[HSE06] In4PN2Sb in Pm (remark: without LO-TO splitting): highest Γ-point phonon frequency = 510 cm^-1
[WC] In2SbTe in P4/mmm: ΔE_f = -0.2 eV/atom
[SG4] CuLiS in P-6m2: lowest optical phonon frequency at Γ (imaginary shown as negative) = 129.8 cm^-1
[GW (G₀W₀@r2SCAN)] digallium trisulfide in Imm2, +0.5% (001) biaxial strain: calculated minimum direct band gap = 3.179 eV [measured: unstrained Ga2S3 (Cc): band gap 3.4 eV]
[HSE06] LaAuGa3 in I4mm: average volume per atom = 21 A^3/atom
[MACE-MPA-0 (machine-learned potential)] Al3ScZn2O8 in R-3m: average volume per atom = 10 A^3/atom
[HSE06] SnGe5Se5Te in P3m1, under 0.5 GPa pressure: average volume per atom = 24 A^3/atom
[LDA+U] VO3 in P6_322 (remark: doubtful): average volume per atom = 11 A^3/atom
[PBEsol] SnAl7Pt4 in P-43m: average volume per atom = 18 A^3/atom
[rVV10] Pb2VBr6 in C2/m: average volume per atom = 30 A^3/atom
[HISS] WMo2 in P-1, +3% biaxial strain in the (010) plane: calculated E_gap = 0.0 eV
[WC] SrCa2I6 in P-62m: average volume per atom = 35 A^3/atom